With r²SCAN, we obtain for cubic Ta₆PdSb in Pm-3 a computed Eg of 0.00 eV.